Calculated properties

We ran r²SCAN+rVV10 on β-gallia-type Al₂O₃(100) with a CuZn(110) overlayer (remark: this method failed a lab check: a work of adhesion's change between two substrates) and found that its separation work is 0.450 J/m^2, its work of adhesion W_ad (at most 2γ_metal) is 0.446 J/m^2 and its Young–Dupré contact angle is 136 deg.

When I222 Ag2BaSnS4(001) on Pnma Ca2Sn(100) is calculated with r²SCAN+rVV10, the ideal work of separation (W_sep) is 1.16 J/m^2, the shortest nearest-neighbour distance across the interface is 2.60 Å and the interface dipole is 2.44 eV.